Calculated properties

| Compound | Symmetry | Theory | Optimally tuned α<sub>SR</sub> [%] | WF spread Ω for the orbital used to tune the hybrid [Å²] |
|---|---|---|---|---|
| BaYAgTe<sub>3</sub> | Cmcm | an optimally tuned hybrid (PBE-based) | 35.4 | 3.20 |
| RbKSn<sub>2</sub>O<sub>3</sub> | R-3m | an optimally tuned hybrid (PBE-based) | 39.4 | 4.13 |
| rock-salt barium oxide | - | an optimally tuned hybrid (PBE-based) | 22.9 | 1.79 |
| Al<sub>2</sub>BiP | I-42d | an optimally tuned hybrid (PBE-based) | 28.7 | 4.26 |